Computed values

When WTi<sub>2</sub> [I4/mmm, no. 139] is calculated with DFT-r2SCAN, the average DOS within approximately ±0.4 eV of the Fermi level is 1.457 states/eV per atom.
We ran DFT-PBEsol on Cu incorporated on the Si sublattice (Cu<sub>Si</sub>) (site 2 of 3) in Fe<sub>11</sub>Si<sub>5</sub> [Pm-3m, no. 221] (1 in 10) and found that its average DOS within approximately ±0.4 eV of the Fermi level is 0.872 states/eV per atom, its DOS spin polarization near E<sub>F</sub> is 30.57 %, its net spin magnetic moment per cell is 23.57 μB and its maximum spin magnetic moment on a single atom is 2.490 μB.